Computed values

Crystal, Functional, Remark, ΔH‡(298 K) relative to separated reactants on the doublet surface [kJ/mol]
gas-phase abstraction Al(CH3CH(CH3)O)(CH3)2 + CH3 → Al(CH3C(CH3)O)(CH3)2 + CH4, r2SCAN-D4//ωB97X-D3(BJ), the same calculation in ωB97M-V missed its lab check on activation energies, 12.6
gas-phase silylation reaction MoCl5 + SiH2Cl2 → Mo(SiHCl2)Cl4 + HCl, PBE0-D3(BJ)//ωB97X-D3(BJ) (ωB97X-V for some structures), not checked against measurements, 74.7